According to r2SCAN meta-GGA, CsAgN2O6 (C2/m) has a N–O nearest-neighbor distance of 1.24 Å, an Ag–O nearest-neighbor distance of 2.29 Å and a Cs–O nearest-neighbor distance of 3.12 Å.